KCuTe [P6$_{3}$/mmc, #194], temperature: 600, doping: 20; r2SCAN's bands with HSE06's correction to the gap (with spin-orbit coupling); computed band gap with spin-orbit coupling, negative for an overlap 1.63 eV
Li$_{4}$CaBi$_{2}$ [R$\bar{3}$m, #166], temperature: 600, doping: 20; r²SCAN; computed band gap with spin-orbit coupling, negative for an overlap 0.39 eV
CdUO$_{4}$ (cadmium uranate) [Cmmm, #65], temperature: 600, doping: 20; r2SCAN's bands with HSE06's correction to the gap (with spin-orbit coupling); computed band gap with spin-orbit coupling, negative for an overlap 3.58 eV
Rb2Ni3S4 [Fmmm], temperature: 600, doping: 21; r2SCAN's bands with HSE06's correction to the gap (with spin-orbit coupling); computed band gap with spin-orbit coupling, negative for an overlap 2.27 eV
NaCuTe [P4/nmm], temperature: 600, doping: 20; r2SCAN's bands with HSE06's correction to the gap (with spin-orbit coupling); computed band gap with spin-orbit coupling, negative for an overlap 1.58 eV
Li$_{3}$TlTiSe$_{4}$ [P$\bar{4}$3m, #215], temperature: 600, doping: 21; r2SCAN's bands with HSE06's correction to the gap (with spin-orbit coupling); computed band gap with spin-orbit coupling, negative for an overlap 3.00 eV
UO$_{2}$Br$_{2}$ (uranyl bromide) [I4/mmm, #139], temperature: 600, doping: 20; r2SCAN's bands with HSE06's correction to the gap (with spin-orbit coupling); computed band gap with spin-orbit coupling, negative for an overlap 1.67 eV
tetragonal thallium indium diselenide, temperature: 600, doping: 19; r2SCAN's bands with HSE06's correction to the gap (with spin-orbit coupling); computed band gap with spin-orbit coupling, negative for an overlap 0.88 eV